Cl substituting for Al at the Σ5 (310)[001] symmetric tilt grain boundary in L1_2-Al3Sc, area per solute atom of 1.06 nm² by r2SCAN (remark: not checked against measurements) => Rice-Wang change in cleavage work per impurity atom (negative when embrittling), impurity at its minimum-energy site on either cleaved surface -2.66 eV, change in work of separation per unit area (solute at its most stable site on either fracture surface) -0.40 J/m², surface binding energy of the solute with respect to a substitutional site in bulk Al3Sc, most stable site on either fracture surface, negative for binding -4.74 eV
gas-phase dissociation SbH2(OiPr)⁻ → SbH(OiPr) + H⁻ by ωB97M-V//ωB97X-D3(BJ) (remark: not checked against measurements) => energy change on dissociation at 0 K 2.04 eV
gas-phase reaction NH3 + cyclo[CH2SiH2CH2SiH2] → CH3SiH2CH2SiH2NH2, second reactant: a molecular model of a carbosilane ring of two Si; surface modeled: a low-k organosilicate by transition-state theory with Eckart tunneling on ωB97M-V//ωB97X-D3(BJ) (remark: not checked against measurements) => log₁₀ of the rate coefficient in cm³ molecule⁻¹ s⁻¹ at 100 °C in the high-pressure limit -32.0, log₁₀ of the rate coefficient in cm³ molecule⁻¹ s⁻¹ at 200 °C in the high-pressure limit -28.0, log₁₀ of the rate coefficient in cm³ molecule⁻¹ s⁻¹ at 300 °C in the high-pressure limit -25.4, log₁₀ of the rate coefficient in cm³ molecule⁻¹ s⁻¹ at 400 °C in the high-pressure limit -23.5
amorphous multicomponent oxide with In, Ga and Zn cations in a mole ratio of 1:3:6, O atom (bonded to 1 In and 3 Zn; 3.98 Å from the defect) at interstitial H (charge -1; as a hydroxyl; nearest metals Zn at 2.4 Å, Ga at 2.4 Å, Zn at 2.6 Å, Ga at 2.9 Å and Zn at 3.2 Å) by LAK on r²SCAN geometries (remark: such values missed their lab check; a learned potential made the glass; it may ionize in a larger cell; metals trap two of the electrons, and in HSE06 such forms are almost never as stable as charge +1) => C_Q(¹⁷O) -1.70 MHz
interstitial O2 in an amorphous In–Ga–Zn oxide with atomic ratio In:Ga:Zn = 1:4:1, charge 0, as a triplet O2 molecule, with O bonded to Zn at 2.37 Å, and O bonded to Zn at 2.50 Å by r2SCAN (remark: a learned potential made the glass) => length of the O-O bond 1.213 Å, highest harmonic wavenumber of the defect with the host atoms frozen 1515 cm^-1, mean atoms-in-molecules (AIM) charge of that oxygen -0.07 e
low-density amorphous structure of InGaZnO4 at 4.75 grams per cubic centimetre, H atom (neighbours Ga at 1.71 Å (which has 3 O), In at 2.06 Å (5 O); nearest O at 2.65 and 2.79 Å) at an O vacancy holding one H (charge +1; as H on metal; the missing O was bonded to 2 In, 1 Ga and 1 Zn; nearest metals Ga at 2.0 Å, In at 2.0 Å, In at 2.5 Å, Zn at 2.8 Å and Zn at 3.5 Å) by r2SCAN (remark: such values missed their lab check, which had only other elements; a learned potential made the glass) => ²H quadrupole coupling constant C_Q 0.041 MHz, quadrupole asymmetry parameter η 0.66
Si-terminated NiSi2(111) with one Ni atom 0.7 Å below the surface replaced by Nb by RPBE on rescaled rev-vdW-DF2 geometries (remark: the same calculation in rev-vdW-DF2 missed its lab check on pure metals) => E_f(Nb_Ni) vs. solid Nb and FM bulk Ni 1.43 eV
Si-terminated CoSi2(111) with one Co atom 0.7 Å below the surface replaced by Zr by r²SCAN+rVV10 on rescaled rev-vdW-DF2 geometries (remark: the same calculation in rev-vdW-DF2 missed its lab check on pure metals; the thin clean slab is slightly more stable with its upper planes slid; reference state: a host atom moved far off its site) => solute segregation energy (zero at the corresponding site 3.8 Å deep, negative where this site is more stable) -1.05 eV
AlMe2(OiPr) adsorbed on a free monolayer of h-BN, adsorbed as the whole molecule, 0.74 per square nanometre by rev-vdW-DF2//r²SCAN+rVV10 (remark: not checked against measurements; counts from the monomer, though the vapour can be largely dimers) => adsorption energy (negative if bound) -0.57 eV
unimolecular decomposition of the isolated, weakly bound SeCl(NH2)⁻ complex to SeCl⁻ and NH2 by ωB97M-V//ωB97X-D3(BJ) (remark: not checked against measurements) => energy change on dissociation at 0 K 1.95 eV
Me3Al on the unpassivated Ta(110) surface, adsorbed as the whole molecule, 0.81 per square nanometre by r²SCAN+rVV10 (remark: at best metastable, as a reacted form is lower in r2SCAN+rVV10) => net atoms-in-molecules (Bader) charge on the adsorbate -0.52 e, Δφ upon adsorption -0.59 eV
gaseous SnF3Br, name: bromotrifluorotin by PBE0-D3(BJ)//ωB97X-D3(BJ) (remark: not checked against measurements) => first vertical ionization energy 12.21 eV, AIE 11.58 eV, vertical electron affinity 1.52 eV, electron affinity (adiabatic) 2.61 eV, anion VDE 3.86 eV